* hcp Ru(0001) with 4.0 × 10¹⁴ O atoms/cm², randomly deposited and annealed, mean of 2 samples, 101 Å² surface cell: r2SCAN meta-GGA (remark: the samples are probably one ordered structure) avg. Ru-O bond length, deposit–substrate 1.99 Å